{"formula": "Fe6Ga4Ir3Mn3", "sg": "Cm, monoclinic", "xc": "r²SCAN", "net magnetization [μB per atom]": 1.13}
{"formula": "Zr2Co3RhIn2", "sg": "Pn-3m", "xc": "r²SCAN", "net magnetization [μB per atom]": 0.00}
{"formula": "AlMo3N5", "sg": "C2221, orthorhombic", "xc": "r²SCAN", "net magnetization [μB per atom]": 0.00}
{"formula": "AlH4NNa4", "sg": "Imm2, orthorhombic", "xc": "r2SCAN+rVV10", "net magnetization [μB per atom]": 0.00}